Simulation summary

r2SCAN+rVV10 run on MgCdNb₂S₇ (C2) (remark: doubtful: it includes the strain energy of another functional's geometry) finished: enthalpy of mixing ΔH_mix from the C2/m end members Mg₂Nb₂S₇ and Cd₂Nb₂S₇ = -0.104 meV atom⁻¹